crystal  symmetry  method  result
Ga8Al  P-1  DFT (r2SCAN)  plasma frequency ω_p 8.88 eV; rms electron group velocity at E_F 12.8 ×10⁵ m/s; bulk resistivity × electron mean free path 8.54 ×10⁻¹⁶ Ω m²; lowest Drude plasma frequency 8.16 eV; maximum plasma energy ħω_p 9.46 eV; ρ × λ (best axis) 7.82 ×10⁻¹⁶ Ω m²
VFe3  Fm-3m  DFT (r2SCAN)  plasma frequency ω_p 5.39 eV; rms electron group velocity at E_F 5.22 ×10⁵ m/s; bulk resistivity × electron mean free path 9.24 ×10⁻¹⁶ Ω m²; spin polarization P of the electric current 27 %
Na2MgIrO4  P2/m  DFT (r2SCAN)  plasma frequency ω_p 0.76 eV; rms electron group velocity at E_F 0.98 ×10⁵ m/s; bulk resistivity × electron mean free path 95.0 ×10⁻¹⁶ Ω m²; lowest Drude plasma frequency 0.39 eV; maximum plasma energy ħω_p 0.98 eV; ρ × λ (best axis) 65.9 ×10⁻¹⁶ Ω m²
La5Ag2C2  Pbam  DFT (r2SCAN)  plasma frequency ω_p 1.75 eV; rms electron group velocity at E_F 2.00 ×10⁵ m/s; bulk resistivity × electron mean free path 36.3 ×10⁻¹⁶ Ω m²; lowest Drude plasma frequency 1.68 eV; maximum plasma energy ħω_p 1.84 eV; ρ × λ (best axis) 33.3 ×10⁻¹⁶ Ω m²
Ba3Pt2Sb3  Cmcm  r2SCAN+rVV10  plasma frequency ω_p 2.89 eV; rms electron group velocity at E_F 4.89 ×10⁵ m/s; bulk resistivity × electron mean free path 30.0 ×10⁻¹⁶ Ω m²; lowest Drude plasma frequency 1.79 eV; maximum plasma energy ħω_p 3.83 eV; ρ × λ (best axis) 17.8 ×10⁻¹⁶ Ω m²
NiIn2  Fddd  DFT (r2SCAN)  plasma frequency ω_p 5.00 eV; rms electron group velocity at E_F 7.09 ×10⁵ m/s; bulk resistivity × electron mean free path 15.4 ×10⁻¹⁶ Ω m²; lowest Drude plasma frequency 4.49 eV; maximum plasma energy ħω_p 5.64 eV; ρ × λ (best axis) 13.2 ×10⁻¹⁶ Ω m²
Zr3GeC  Cmcm  DFT (r2SCAN)  plasma frequency ω_p 3.78 eV; rms electron group velocity at E_F 4.45 ×10⁵ m/s; bulk resistivity × electron mean free path 15.7 ×10⁻¹⁶ Ω m²; lowest Drude plasma frequency 2.94 eV; maximum plasma energy ħω_p 5.00 eV; ρ × λ (best axis) 9.33 ×10⁻¹⁶ Ω m²
La5Ge2P2  Cmce  r2SCAN+rVV10  plasma frequency ω_p 1.81 eV; rms electron group velocity at E_F 2.05 ×10⁵ m/s; bulk resistivity × electron mean free path 32.9 ×10⁻¹⁶ Ω m²; lowest Drude plasma frequency 1.54 eV; maximum plasma energy ħω_p 1.99 eV; ρ × λ (best axis) 27.8 ×10⁻¹⁶ Ω m²
YbBe2H6  P-1  DFT (r2SCAN)  plasma frequency ω_p 0.39 eV; rms electron group velocity at E_F 1.33 ×10⁵ m/s; bulk resistivity × electron mean free path 616 ×10⁻¹⁶ Ω m²; lowest Drude plasma frequency 0.19 eV; maximum plasma energy ħω_p 0.51 eV; ρ × λ (best axis) 404 ×10⁻¹⁶ Ω m²
YV6Sn6  P6/mmm  DFT (r2SCAN)  plasma frequency ω_p 1.90 eV; rms electron group velocity at E_F 3.00 ×10⁵ m/s; bulk resistivity × electron mean free path 43.7 ×10⁻¹⁶ Ω m²; lowest Drude plasma frequency 1.63 eV; maximum plasma energy ħω_p 2.03 eV; ρ × λ (best axis) 39.5 ×10⁻¹⁶ Ω m²
NbGe  P212121  DFT (r2SCAN)  plasma frequency ω_p 1.97 eV; rms electron group velocity at E_F 2.87 ×10⁵ m/s; bulk resistivity × electron mean free path 39.8 ×10⁻¹⁶ Ω m²; lowest Drude plasma frequency 1.88 eV; maximum plasma energy ħω_p 2.02 eV; ρ × λ (best axis) 35.9 ×10⁻¹⁶ Ω m²
Zr2Rh3Al9  C2/c  DFT (r2SCAN)  plasma frequency ω_p 0.94 eV; rms electron group velocity at E_F 2.01 ×10⁵ m/s; bulk resistivity × electron mean free path 130 ×10⁻¹⁶ Ω m²; lowest Drude plasma frequency 0.90 eV; maximum plasma energy ħω_p 0.99 eV; ρ × λ (best axis) 119 ×10⁻¹⁶ Ω m²